With r2SCAN+rVV10, we obtain for C12H12BrP [C2/m] an E_f of -0.03 eV/atom. Calculations on ordered Mg2.5Zn0.5In4 [No. 82] with r²SCAN yield a V_zz at the Zn nucleus of 2.40 ×10²¹ V/m², an EFG asymmetry (Zn) of 0.00, an unsigned quadrupole coupling constant (QCC) of Zn of 7.09 MHz and a highest NQR transition frequency for Zn of 2.13 MHz.